Computed values

the gas-phase dissociation MnMe(CO)⁺ → MnMe⁺ + CO / ωB97M-V//ωB97X-D3(BJ) (remark: not checked against measurements) / E<sub>diss</sub> at 0 K 0.85 eV
gas-phase dissociation AlMe2(OSiMe3)⁻ → AlMe(OSiMe3)⁻ + CH3 / ωB97M-V//ωB97X-D3(BJ) (remark: not checked against measurements; the ion is at best metastable) / E<sub>diss</sub> at 0 K 2.31 eV
gas-phase dissociation SiMe(NH2)3⁺ → SiMe(NH2)2⁺ + NH2 / ωB97M-V//ωB97X-D3(BJ) (remark: not checked against measurements) / E<sub>diss</sub> at 0 K 1.64 eV
the gas-phase dissociation BCl2(AsH3)⁺ → BCl(AsH3) + Cl⁺ / ωB97M-V//ωB97X-D3(BJ) (remark: not checked against measurements; a ligand is only loosely held, with no true bond) / E<sub>diss</sub> at 0 K 10.84 eV
the gas-phase dissociation InF2(NH2)⁺ → InF(NH2)⁺ + F / ωB97M-V//ωB97X-D3(BJ) (remark: not checked against measurements) / E<sub>diss</sub> at 0 K 2.57 eV
the gas-phase dissociation CoMe2⁺ → CoMe + CH3⁺ / ωB97M-V//ωB97X-D3(BJ) (remark: not checked against measurements) / E<sub>diss</sub> at 0 K 4.06 eV
gas-phase dissociation PtMe2(cod)⁻ → PtMe2⁻ + cod, cod: 1,5-cyclooctadiene / ωB97M-V//ωB97X-D3(BJ) (remark: not checked against measurements; more diffuse functions might bind the anion more; the ion is at best metastable; a dipole-bound anion wouldn't show in this basis) / E<sub>diss</sub> at 0 K 1.40 eV
the gas-phase dissociation SiCl2(PMe3)⁻ → SiCl(PMe3) + Cl⁻ / ωB97M-V//ωB97X-D3(BJ) (remark: not checked against measurements) / E<sub>diss</sub> at 0 K 0.87 eV
fragmentation pathway [GaClI]⁺ → GaI + [Cl]⁺ (gas phase) / ωB97M-V//ωB97X-D3(BJ) (remark: not checked against measurements) / E<sub>diss</sub> at 0 K 7.41 eV
the gas-phase dissociation CH2NH2⁺ → NH2CH⁺ + H, parent molecule: aminomethyl radical / ωB97M-V//ωB97X-D3(BJ) (remark: not checked against measurements) / E<sub>diss</sub> at 0 K 5.06 eV
gas-phase dissociation ReO3(OMe)⁺ → ReO3 + OCH3⁺ (rearranged) / ωB97M-V//ωB97X-D3(BJ) (remark: not checked against measurements) / E<sub>diss</sub> at 0 K 0.05 eV
gas-phase dissociation BCl3(PH3)⁺ (in loosely held pieces) → BCl3 + PH3⁺ / ωB97M-V//ωB97X-D3(BJ) (remark: not checked against measurements; DFT may falsely share the charge between the ion's pieces) / E<sub>diss</sub> at 0 K 0.59 eV
fragmentation of gas-phase SiCl<sub>3</sub>(NCO)⁺ to NCO⁺ and neutral SiCl<sub>3</sub> / ωB97M-V//ωB97X-D3(BJ) (remark: not checked against measurements) / E<sub>diss</sub> at 0 K 5.63 eV
the gas-phase dissociation Zn(OH)(acac)⁻ → Zn(OH)⁻ + acac, acac: acetylacetonato / ωB97M-V//ωB97X-D3(BJ) (remark: not checked against measurements) / E<sub>diss</sub> at 0 K 2.86 eV
the gas-phase dissociation ZnEt2(NCMe)⁺ → ZnEt2⁺ + MeCN, NCMe: acetonitrile / ωB97M-V//ωB97X-D3(BJ) (remark: not checked against measurements) / E<sub>diss</sub> at 0 K 1.37 eV
loss of F⁻ from gaseous TeF<sub>3</sub>⁻ to give TeF<sub>2</sub> / ωB97M-V//ωB97X-D3(BJ) (remark: not checked against measurements) / E<sub>diss</sub> at 0 K 2.91 eV
gas-phase dissociation MgH(tBu)⁺ → Mg(tBu)⁺ + H / ωB97M-V//ωB97X-D3(BJ) (remark: not checked against measurements) / E<sub>diss</sub> at 0 K 1.88 eV
gas-phase dissociation SiF2(OMe)⁻ → SiF(OMe)⁻ + F / ωB97M-V//ωB97X-D3(BJ) (remark: not checked against measurements) / E<sub>diss</sub> at 0 K 6.59 eV
gas-phase dissociation MoEtCl3⁺ (rearranged) → MoEtCl2 + Cl⁺ / ωB97M-V//ωB97X-D3(BJ) (remark: not checked against measurements) / E<sub>diss</sub> at 0 K 8.46 eV
the gas-phase dissociation Co(acac)3⁺ → Co(acac)2 + acac⁺ (rearranged), acac: acetylacetonato / ωB97M-V//ωB97X-D3(BJ) (remark: not checked against measurements) / E<sub>diss</sub> at 0 K 2.58 eV
unimolecular decomposition POCl⁻ → Cl + PO⁻ in vacuum / ωB97M-V//ωB97X-D3(BJ) (remark: not checked against measurements) / E<sub>diss</sub> at 0 K 4.06 eV
gas-phase dissociation SiCl3(acac)⁺ (in loosely held pieces) → SiCl3 + acac⁺ (rearranged), acac: acetylacetonato / ωB97M-V//ωB97X-D3(BJ) (remark: not checked against measurements) / E<sub>diss</sub> at 0 K 3.71 eV
fragmentation pathway [SnBr<sub>2</sub>I]⁺ → SnBr<sub>2</sub> + [I]⁺ (gas phase) / ωB97M-V//ωB97X-D3(BJ) (remark: not checked against measurements) / E<sub>diss</sub> at 0 K 3.05 eV
the gas-phase dissociation MoO2(NEtMe)⁻ → MoO2⁻ + NEtMe / ωB97M-V//ωB97X-D3(BJ) (remark: not checked against measurements) / E<sub>diss</sub> at 0 K 3.37 eV